First-principles data

Ni6Co6W2NbTa in Imm2 by SG4 (remark: doubtful: it includes the strain energy of another functional's geometry) -> mixing enthalpy with respect to Amm2 TaWCo3Ni3 and Amm2 NbWCo3Ni3 -0.028 meV atom⁻¹